DFT results

## cubic lithium lanthanum copper fluoride (Li4LaCu3F12) (Im-3)
r²SCAN+U results
unscreened Drude plasma energy: 0.15 eV
energy of the lowest-lying plasmon: 22.53 eV
interband transition threshold: 7.65 eV
solar absorptivity of the opaque material: 94 %
luminous transmittance T_lum for a 10 nm thin film: 99 %
interband ε2 averaged over 800–2500 nm: 0.00